T′-phase La2CuO4, shear strain of +3.6% between the [100] and [001] directions; r2SCAN meta-GGA; mean distance to the closest neighbouring atom 2.203 angstrom; shortest O–neighbor distance in the first coordination shell 1.996 angstrom; longest O–X distance (X = first-shell neighbor) 2.383 angstrom
In2MoO6 (I-42m); DFT-LDA; elastic constant C33 247.4 GPa; elastic constant C44 41.77 GPa; ν (Hill average) 0.368; polycrystalline P-wave velocity 5.992 km s⁻¹; transverse wave speed c_T in a polycrystalline solid 2.739 km s⁻¹; Θ_D (elastic) 394.0 K
ZrTaV2O6 (R3); r2SCAN meta-GGA; volume 11.5 Å³ per atom
ordered GeTe0.5S1.5 (#5), [010] axis strained uniaxially by +0.5%; GGA-PBEsol; volume 26.3 Å³ per atom